{"formula": "monoclinic Zr-Pt-Zn compound Zr4PtZn", "sg": "#12", "xc": "r2SCAN meta-GGA", "density of states N(E) averaged over approximately E_F ± 0.2 eV [states/eV per atom]": 0.649}
{"formula": "RuIrCuAl", "sg": "P4mm", "case": "(110) surface, 8.1 Å film", "xc": "r2SCAN meta-GGA", "density of states N(E) averaged over approximately E_F ± 0.2 eV [states/eV per atom]": 0.747}
{"formula": "tetragonal Rh-Ni compound RhNi4(110) surface", "sg": "#139", "case": "7.2-Å-thick slab", "xc": "optPBE-vdW", "density of states N(E) averaged over approximately E_F ± 0.2 eV [states/eV per atom]": 1.713, "degree of spin polarisation around E_F [%]": -57.26, "highest spin moment of any atom [Bohr magnetons]": 0.829}
{"formula": "hexagonal lutetium copper silicide (LuCuSi)", "sg": "#194", "case": "(11-20) surface plane, 8.1-Å-thick slab", "xc": "r2SCAN+SOC", "remark": "doubtful", "density of states N(E) averaged over approximately E_F ± 0.2 eV [states/eV per atom]": 0.306}
{"formula": "tetragonal hafnium manganese antimonide (Hf5MnSb2)", "sg": "#140", "case": "(101) surface plane, 4.9-Å-thick slab", "xc": "DFT (PBEsol)", "density of states N(E) averaged over approximately E_F ± 0.2 eV [states/eV per atom]": 0.995, "highest spin moment of any atom [Bohr magnetons]": 0.000}
{"formula": "cubic Sr-Mg-La-In compound SrMgLaIn", "sg": "#216", "xc": "HSE03", "density of states N(E) averaged over approximately E_F ± 0.2 eV [states/eV per atom]": 0.560, "average Fermi velocity [10⁵ m/s]": 3.836}
{"formula": "orthorhombic Co-Ni-Ga compound Co5NiGa6(010) surface", "sg": "#65", "case": "18.1-Å-thick slab", "xc": "HISS", "density of states N(E) averaged over approximately E_F ± 0.2 eV [states/eV per atom]": 0.148, "degree of spin polarisation around E_F [%]": 30.86, "highest spin moment of any atom [Bohr magnetons]": 1.813}
{"formula": "hexagonal Sc-Zr compound ScZr8(10-10) surface", "sg": "#191", "case": "7.4-Å-thick slab", "xc": "HSE06 hybrid DFT", "density of states N(E) averaged over approximately E_F ± 0.2 eV [states/eV per atom]": 1.226}
{"formula": "Ca-Mg-In compound Ca2MgIn6", "case": "(10-10) film, approximately 11 Å thick, indexed in the ordered unit cell, with Al on the outermost In sites", "xc": "DFT-LDA", "density of states N(E) averaged over approximately E_F ± 0.2 eV [states/eV per atom]": 0.406}
{"formula": "orthorhombic Ge3C2", "sg": "#44", "xc": "r2SCAN meta-GGA", "density of states N(E) averaged over approximately E_F ± 0.2 eV [states/eV per atom]": 0.049}
{"formula": "orthorhombic Mn-Fe-Al compound Mn2Fe3Al3(010) surface", "sg": "#71", "case": "7.9-Å-thick slab", "xc": "r2SCAN meta-GGA", "density of states N(E) averaged over approximately E_F ± 0.2 eV [states/eV per atom]": 0.960, "degree of spin polarisation around E_F [%]": -10.45, "highest spin moment of any atom [Bohr magnetons]": 2.477}
{"formula": "tetragonal Ni-Cu-In compound Ni2CuIn(100) surface", "sg": "#119", "case": "9.3-Å-thick slab", "xc": "r2SCAN meta-GGA", "density of states N(E) averaged over approximately E_F ± 0.2 eV [states/eV per atom]": 0.714}
{"formula": "tetragonal Ir-Rh compound IrRh8", "sg": "#139", "xc": "DFT (PBEsol)", "density of states N(E) averaged over approximately E_F ± 0.2 eV [states/eV per atom]": 1.188, "isotropic shear modulus μ (Hill approximation) [GPa]": 183.3, "Young's modulus (Voigt–Reuss–Hill average) [GPa]": 458.5, "elastic modulus C11 [GPa]": 573.2, "elastic modulus C12 [GPa]": 131.6, "elastic modulus C13 [GPa]": 213.5}
{"formula": "tetragonal cesium cobalt phosphide (CsCo2P2)", "sg": "#139", "xc": "optPBE-vdW", "density of states N(E) averaged over approximately E_F ± 0.2 eV [states/eV per atom]": 0.447}
{"formula": "Zr-Zn-Al compound Zr2ZnAl", "case": "(100) film, t_film ≈ 11 Å, surface ∥ parent {110}_tet", "xc": "HSE12s", "density of states N(E) averaged over approximately E_F ± 0.2 eV [states/eV per atom]": 0.800}
{"formula": "yttrium aluminum oxide (Y4Al2O)", "case": "(100) film, approximately 11 Å thick, indexed in the ordered unit cell, with Sc on the outermost Y sites", "xc": "HSE06 hybrid DFT", "density of states N(E) averaged over approximately E_F ± 0.2 eV [states/eV per atom]": 0.622}
{"formula": "tetragonal Pt-Ag compound Pt5Ag(110) surface", "sg": "#123", "case": "9.8-Å-thick slab", "xc": "HSE06 hybrid DFT", "density of states N(E) averaged over approximately E_F ± 0.2 eV [states/eV per atom]": 0.837}
{"formula": "hexagonal Mg-Y-Zr compound Mg6Y2Zr(11-20) surface", "sg": "#191", "case": "8.9-Å-thick slab", "xc": "v2-sregTM", "density of states N(E) averaged over approximately E_F ± 0.2 eV [states/eV per atom]": 1.214}
{"formula": "ScZrPtPd", "case": "(110) film, about 9 Å thick, with Ni for the outermost Pd", "xc": "HSE06 hybrid DFT", "density of states N(E) averaged over approximately E_F ± 0.2 eV [states/eV per atom]": 0.581}
{"formula": "La3ScZn4", "sg": "P4/mmm", "case": "(110) surface, 12.3 Å film", "xc": "HSE03", "density of states N(E) averaged over approximately E_F ± 0.2 eV [states/eV per atom]": 0.825}
{"formula": "hexagonal Ba-Ag compound BaAg2(11-20) surface", "sg": "#191", "case": "14.4-Å-thick slab", "xc": "LDA (VWN)", "density of states N(E) averaged over approximately E_F ± 0.2 eV [states/eV per atom]": 0.355}
{"formula": "tetragonal Ru-Ni compound RuNi4(110) surface", "sg": "#87", "case": "11.9-Å-thick slab", "xc": "r2SCAN meta-GGA", "density of states N(E) averaged over approximately E_F ± 0.2 eV [states/eV per atom]": 1.566}
{"formula": "Sc-Pd-Ga compound Sc3PdGa2", "case": "(101) film, approx. thickness: 9 Å, orientation: {310} (parent cubic basis), substitution: Al for outermost Ga", "xc": "r2SCAN meta-GGA", "density of states N(E) averaged over approximately E_F ± 0.2 eV [states/eV per atom]": 0.747}
{"formula": "Nb2Ti3C5", "sg": "C2/m", "case": "(100) surface, 8.9 Å film", "xc": "v2-sregTM", "density of states N(E) averaged over approximately E_F ± 0.2 eV [states/eV per atom]": 0.344}
{"formula": "tetragonal Sr-Ca-Ga compound SrCa2Ga2(100) surface", "sg": "#139", "case": "7.3-Å-thick slab", "xc": "DFT (PBEsol)", "density of states N(E) averaged over approximately E_F ± 0.2 eV [states/eV per atom]": 1.136}
{"formula": "Ba-Au-Ni-Sn compound BaAuNiSn2", "case": "(100) film, approximately 9 Å thick, indexed in the ordered unit cell, with Ge on the outermost Sn sites", "xc": "r2SCAN meta-GGA", "density of states N(E) averaged over approximately E_F ± 0.2 eV [states/eV per atom]": 0.663}
{"formula": "Ca2Cu2Ga", "sg": "Immm", "case": "(100) surface, 4.2 Å film", "xc": "DFT-LDA", "density of states N(E) averaged over approximately E_F ± 0.2 eV [states/eV per atom]": 0.662}
{"formula": "orthorhombic gold silicide (Au4Si)", "sg": "#20", "xc": "HSE06 hybrid DFT", "density of states N(E) averaged over approximately E_F ± 0.2 eV [states/eV per atom]": 0.085}
{"formula": "MnPt3", "sg": "P63/mmc", "case": "(0001) surface, 9.0 Å film", "xc": "r2SCAN meta-GGA", "density of states N(E) averaged over approximately E_F ± 0.2 eV [states/eV per atom]": 0.932, "degree of spin polarisation around E_F [%]": -5.67, "highest spin moment of any atom [Bohr magnetons]": 4.311}
{"formula": "orthorhombic Ba-Au-Ga compound BaAuGa2(001) surface", "sg": "#63", "case": "14.4-Å-thick slab", "xc": "r2SCAN+SOC", "density of states N(E) averaged over approximately E_F ± 0.2 eV [states/eV per atom]": 0.514}
{"formula": "Ti2AlN MAX phase(10-10) surface", "case": "10.3-Å-thick slab", "xc": "HSE06 hybrid DFT", "density of states N(E) averaged over approximately E_F ± 0.2 eV [states/eV per atom]": 0.550}
{"formula": "trigonal Mg-Y-Ni-Ga compound MgYNi2Ga2(10-10) surface", "sg": "#164", "case": "10.8-Å-thick slab", "xc": "vdW-DF2", "density of states N(E) averaged over approximately E_F ± 0.2 eV [states/eV per atom]": 0.690}